PBEsol gives VBa₂O₄ (I4/mmm, no. 139) (+2% biaxial strain in the (100) plane) a magnetization M of 0.11 μ_B/atom. RS-DDH predicts that Li2MnSnSe4 (I-4) (+3% biaxial strain in the (001) plane, other dimensions held) has a magnetization M of 0.00 μ_B/atom. HSE06 predicts that Al₂NiCo (P4/mmm, no. 123) (on the lattice of CoNiZn2) has a magnetization M of 0.29 μ_B/atom. PBEsol+SOC predicts that Fe₇MnN₂ (I4/mmm, no. 139) (remark: not the ground state) has a magnetization M of 2.00 μ_B/atom. r2SCAN predicts that NiCrBaAs₂ (I4̄m2, no. 119) (at 8 GPa) (remark: doubtful) has a magnetization M of 0.40 μ_B/atom. TASK gives DyNi2O6 (P-31m) a magnetization M of 0.67 μ_B/atom. PBEsol gives CdNiCo₂N (P4/mmm, no. 123) a magnetization M of 0.38 μ_B/atom. LDA predicts that Pb₄Fe₂RuIrSr₂ (C222, no. 21) has a magnetization M of 0.43 μ_B/atom. rVV10 predicts that Pb₂Fe (P4₂/mnm, no. 136) (remark: not the ground state) has a magnetization M of 0.50 μ_B/atom. r2SCAN gives Cu₃W (Pm3̄m, no. 221) a magnetization M of 0.35 μ_B/atom. vdW-DF-cx predicts that PtPd₂Fe (Fmmm, no. 69) has a magnetization M of 1.01 μ_B/atom. PBEsol gives GdScO3 (Pnma) (-1% uniaxial strain along [001]) a magnetization M of 1.40 μ_B/atom. B3LYP gives AuO2F6 (P-1) (at 2 GPa) a magnetization M of 0.11 μ_B/atom. PBEsol gives ErKPo₂ (P6₃/mmc, no. 194) a magnetization M of 0.68 μ_B/atom. rMS-RPBEl predicts that Mn₃Al₂Nb (P4/mmm, no. 123) has a magnetization M of 0.92 μ_B/atom. r2SCAN predicts that SrRuO3 (I4/mcm) (-1% uniaxial strain along [001]) has a magnetization M of 0.40 μ_B/atom. Experiment gives unstrained SrRuO3 (Pnma) a saturation moment per atom of 0.32 μB. PBEsol gives Al₂InMn (I4/mmm, no. 139) a magnetization M of 0.48 μ_B/atom. HSE06 predicts that B2 MnNi (+3% uniaxial strain along [001]) has a magnetization M of 2.50 μ_B/atom. HSE06 gives CuCo₂Y₂ (Immm, no. 71) (remark: doubtful: the cell isn't fully relaxed) a magnetization M of 0.48 μ_B/atom. r2SCAN+D3(BJ)-ATM gives O (P42/mnm) (at 1.5 GPa) a magnetization M of 1.00 μ_B/atom. HSE06 predicts that nickel phosphorus triselenide (C2/m, no. 12) (+1.2% biaxial strain in the (001) plane) (remark: not the ground state) has a magnetization M of 0.40 μ_B/atom. PBEsol gives Cr2FeAl (Pmmm) (+2.4% biaxial strain in the (001) plane) (remark: doubtful) a magnetization M of 0.26 μ_B/atom. optB86b-vdW predicts that AlCoMn₂ (F4̄3m, no. 216) (+1.5% shear strain between [110] and [001]) (remark: doubtful: the run may have ended in a false, metastable or unconverged electronic or spin state) has a magnetization M of 1.66 μ_B/atom. In the lab, unstrained AlCoMn2 (inverse Heusler, F-43m) shows a saturation moment per atom of 0.5 μB. MVS gives Ni₂MnMgC (P4/mmm, no. 123) (remark: not the ground state) a magnetization M of 0.46 μ_B/atom. WC predicts that AgNi₃Fe₂ (P4/mmm, no. 123) has a magnetization M of 1.14 μ_B/atom. rVV10 gives titanium ditelluride (I4/mmm, no. 139) a magnetization M of 0.45 μ_B/atom. vdW-DF-C09 gives CuC₂N₂S₂ (P1̄, no. 2) a magnetization M of 0.00 μ_B/atom. AM05 gives Sc3FeO (Pm-3m) (-1.5% biaxial strain in the (111) plane, other dimensions held) a magnetization M of 0.24 μ_B/atom. r2SCAN+rVV10 predicts that NiMg₂N₂ (Fmmm, no. 69) has a magnetization M of 0.00 μ_B/atom. r2SCAN+rVV10+SOC gives Ga₂CrS₄ (P3̄m1, no. 164) a magnetization M of 0.55 μ_B/atom. vdW-DF gives rutile molybdenum dioxide (remark: doubtful: the run may have ended in a false, metastable or unconverged electronic or spin state) a magnetization M of 0.00 μ_B/atom. PBEsol predicts that Co₅MoTi₄ (P4/mmm, no. 123) has a magnetization M of 0.05 μ_B/atom.